{"formula": "LaPb2TaO6", "sg": "C2/m, #12", "case": "(001)-plane biaxial strain: +2.4%", "xc": "r²SCAN", "remark": "doubtful", "energy relative to the unstrained structure [meV/atom]": 7.284}
{"formula": "AgInAsCl", "sg": "I212121", "case": "+2% biaxial strain in the (001) plane, other dimensions held", "xc": "PET-OMat-S (machine-learned potential)", "energy relative to the unstrained structure [meV/atom]": 3.788, "half-trace of the in-plane stress tensor (compression negative) [GPa]": 1.031}
{"formula": "CuAu-ordered Ga0.5Al0.5N", "case": "[110], [001] shear strain component = +4.5%", "xc": "PBEsol", "energy relative to the unstrained structure [meV/atom]": 11.26, "shearing stress [GPa]": 7.350}
{"formula": "Hf4CN2", "sg": "I-4m2, #119", "case": "-2.25% axial strain in the [110] direction", "xc": "PET-OMat-S (machine-learned potential)", "energy relative to the unstrained structure [meV/atom]": 7.360, "uniaxial stress σ (positive in tension) [GPa]": -7.857}
{"formula": "ordered Sn0.2Si0.3Ge0.5", "sg": "I-4m2, #119", "case": "(001)-plane biaxial strain: +2.4%", "xc": "PBEsol", "remark": "doubtful", "energy relative to the unstrained structure [meV/atom]": 9.371}
{"formula": "Mg3Al2N4", "sg": "C2/c, #15", "case": "-1.5% axial strain in the [001] direction", "xc": "PBE+D3(BJ)", "energy relative to the unstrained structure [meV/atom]": 0.978, "uniaxial stress σ (positive in tension) [GPa]": -1.877}
{"formula": "WGeSi", "sg": "Cmcm, #63", "case": "(010)-plane biaxial strain: +1%", "xc": "r²SCAN", "energy relative to the unstrained structure [meV/atom]": 4.059, "half-trace of the in-plane stress tensor (compression negative) [GPa]": 4.646}
{"formula": "Ti5HfCN5", "sg": "Cm, #8", "case": "-1% axial strain in the [100] direction", "xc": "PET-MAD-S 1.6 (machine-learned potential)", "energy relative to the unstrained structure [meV/atom]": 1.426, "uniaxial stress σ (positive in tension) [GPa]": -4.613}
{"formula": "ZrGeSi4N8", "sg": "Pm, #6", "case": "+1% axial strain in the [001] direction", "xc": "PBE", "energy relative to the unstrained structure [meV/atom]": 0.666, "uniaxial stress σ (positive in tension) [GPa]": 1.811}
{"formula": "Sr2HfRuO6", "sg": "P4/mmm, #123", "case": "+3% biaxial strain in (110), no Poisson relaxation", "xc": "SevenNet-l3i5 (machine-learned potential)", "energy relative to the unstrained structure [meV/atom]": 28.86, "half-trace of the in-plane stress tensor (compression negative) [GPa]": 10.80}
{"formula": "rubidium aluminate (RbAlO2)", "sg": "Fd-3m, #227", "case": "(001)-plane biaxial strain: +1.6%", "xc": "PBEsol", "energy relative to the unstrained structure [meV/atom]": 2.036, "half-trace of the in-plane stress tensor (compression negative) [GPa]": 1.327}
{"formula": "Li2InPb", "sg": "Fm-3m, #225", "case": "(001)-plane biaxial strain: +1%", "xc": "PBEsol", "energy relative to the unstrained structure [meV/atom]": 0.500, "half-trace of the in-plane stress tensor (compression negative) [GPa]": 0.449}
{"formula": "YBiV2O8", "sg": "I-4m2, #119", "case": "+3% biaxial strain in (110), no Poisson relaxation", "xc": "CHGNet 0.3.0 (machine-learned potential)", "energy relative to the unstrained structure [meV/atom]": 18.87, "half-trace of the in-plane stress tensor (compression negative) [GPa]": 6.676}
{"formula": "MnFeCo2Ni4", "sg": "Pmm2, #25", "case": "(010)-plane biaxial strain: -0.5%", "xc": "PET-OMat-S (machine-learned potential)", "energy relative to the unstrained structure [meV/atom]": 0.366, "half-trace of the in-plane stress tensor (compression negative) [GPa]": -1.073}
{"formula": "Ir2ZnB2", "sg": "I4/mmm", "case": "-3.6% biaxial strain in the (001) plane", "xc": "WC", "remark": "doubtful", "energy relative to the unstrained structure [meV/atom]": 31.30, "half-trace of the in-plane stress tensor (compression negative) [GPa]": -11.03}
{"formula": "HfZr3Nb2N6", "sg": "P3m1", "case": "-0.5% biaxial strain in the (0001) plane", "xc": "PBEsol", "remark": "doubtful", "energy relative to the unstrained structure [meV/atom]": 0.896}
{"formula": "Co6PtNi", "sg": "P-6m2, #187", "case": "+1% axial strain in the [11-20] direction", "xc": "PET-OMat-S (machine-learned potential)", "energy relative to the unstrained structure [meV/atom]": 0.844, "uniaxial stress σ (positive in tension) [GPa]": 2.285}
{"formula": "ordered W0.75Mo0.25Fe2", "sg": "P3m1, #156", "case": "(10-10)-plane biaxial strain: -2%", "xc": "EAM (force field)", "energy relative to the unstrained structure [meV/atom]": 13.11, "half-trace of the in-plane stress tensor (compression negative) [GPa]": -8.314}
{"formula": "AgAuS", "sg": "Fddd, #70", "case": "(001)-plane biaxial strain: -2.4%", "xc": "PET-OMat-S (machine-learned potential)", "energy relative to the unstrained structure [meV/atom]": 2.328, "half-trace of the in-plane stress tensor (compression negative) [GPa]": -0.618}
{"formula": "HfZr2TiO8", "sg": "C222, #21", "case": "(001)-plane biaxial strain: +1%", "xc": "r²SCAN", "energy relative to the unstrained structure [meV/atom]": 1.420, "half-trace of the in-plane stress tensor (compression negative) [GPa]": 1.887}
{"formula": "wurtzite MgO", "sg": "P63mc", "case": "-1% biaxial strain in the (10-10) plane", "xc": "rigid-ion Morse (force field)", "energy relative to the unstrained structure [meV/atom]": 0.755, "half-trace of the in-plane stress tensor (compression negative) [GPa]": -0.993}
{"formula": "TiCrN2", "sg": "P2/m, #10", "case": "[001], [010] shear strain component = +1.5%", "xc": "MACE-MPA-0 (machine-learned potential)", "energy relative to the unstrained structure [meV/atom]": 0.743, "shearing stress [GPa]": 1.793}
{"formula": "WMoS2Se2", "case": "sheet, both in-plane lattice constants changed by +1.5%", "xc": "Stillinger-Weber (force field)", "energy relative to the unstrained structure [meV/atom]": 5.826, "mean in-plane 2D stress (positive = tensile) [N/m]": 2.014}
{"formula": "ordered Ga0.75Al0.25As", "sg": "P-4m2, #115", "case": "(001)-plane biaxial strain: -1%", "xc": "PBE", "energy relative to the unstrained structure [meV/atom]": 1.612, "half-trace of the in-plane stress tensor (compression negative) [GPa]": -1.106}
{"formula": "cubic double perovskite BYNO", "case": "(001)-plane biaxial strain: -0.75%", "xc": "PET-MAD-S 1.6 (machine-learned potential)", "energy relative to the unstrained structure [meV/atom]": 1.753, "half-trace of the in-plane stress tensor (compression negative) [GPa]": -2.494}
{"formula": "Mo3Ru3Al5", "sg": "Cm", "case": "-1.2% biaxial strain in the (001) plane", "xc": "PET-OMat-S (machine-learned potential)", "energy relative to the unstrained structure [meV/atom]": 3.136, "half-trace of the in-plane stress tensor (compression negative) [GPa]": -2.833}
{"formula": "PtPI", "case": "sheet, both in-plane lattice constants changed by +4%", "xc": "r²SCAN", "energy relative to the unstrained structure [meV/atom]": 31.40, "mean in-plane 2D stress (positive = tensile) [N/m]": 3.004}
{"formula": "ZrSnSe4", "case": "sheet, -2.4% in-plane uniaxial strain perpendicular to the shortest lattice vector", "xc": "SevenNet-0 (machine-learned potential)", "energy relative to the unstrained structure [meV/atom]": 2.221, "uniaxial stress (tension positive) [N/m]": -0.693}
{"formula": "MgZn3S3Te", "sg": "P3m1, #156", "case": "+3% axial strain in the [11-20] direction", "xc": "PBE+D3(BJ)", "energy relative to the unstrained structure [meV/atom]": 3.785, "uniaxial stress σ (positive in tension) [GPa]": 1.796}
{"formula": "HfTa2WC4", "sg": "R3m, #160", "case": "(0001)-plane biaxial strain: -2%", "xc": "MACE-MPA-0 (machine-learned potential)", "energy relative to the unstrained structure [meV/atom]": 17.79, "half-trace of the in-plane stress tensor (compression negative) [GPa]": -12.98}
{"formula": "La4Y2O9", "sg": "C2/m, #12", "case": "(001)-plane biaxial strain: +1%", "xc": "MACE-MPA-0 (machine-learned potential)", "energy relative to the unstrained structure [meV/atom]": 0.661, "half-trace of the in-plane stress tensor (compression negative) [GPa]": 0.658}
{"formula": "SnGeSi6O16", "sg": "C2, #5", "case": "(010)-plane biaxial strain: +2%", "xc": "PBEsol", "energy relative to the unstrained structure [meV/atom]": 1.016, "half-trace of the in-plane stress tensor (compression negative) [GPa]": 0.726}